Simulation summary

| Crystal | System | Method | Remark | Quadrupole coupling C_Q of ⁷¹Ga [MHz] | Field-gradient asymmetry η |
|---|---|---|---|---|---|
| amorphous InGaZnO4 (cooled at 270 K/ps) | Ga atom (bonded to 4 O; 3.38 Å from the defect) at an O vacancy holding one H (charge +1; as H on metal; the missing O was bonded to 2 In and 1 Ga; nearest metals Ga at 1.9 Å, In at 2.3 Å, In at 2.6 Å, Zn at 2.8 Å and In at 3.1 Å) | DFT-r2SCAN | such values missed their lab check; a learned potential made the glass | 15.1 | 0.77 |